- CoFeBaP2 (I-4m2, no. 119), (100)-oriented surface, 3.7 Å thick film: DFT (PBEsol) work function 4.4 eV
- Rh8Cr, (100)-oriented slab, thickness ≈ 8 Å, indexed as {110} in the underlying cubic cell: TM work function 4.5 eV
- Zn2MgHgTe4 (Pm, no. 6): PET-OMat-S (machine-learned potential) K0 37 GPa
- Zr6ZnSb2 (P-62m): MACE-MPA-0 (machine-learned potential) second-order elastic constant C44 67.96 GPa, ν_VRH 0.288, polycrystalline longitudinal elastic wave velocity vl 4.803 km s⁻¹, polycrystalline shear wave velocity 2.621 km s⁻¹, Debye temperature ΘD from the average sound velocity 311.8 K